Calculated properties

compound, symmetry, method, lowest optical phonon at the zone centre (negative if imaginary) [cm⁻¹]
tetragonal CaAu4Pt2, No. 139, PET-OMAD-S (machine-learned potential), 48.26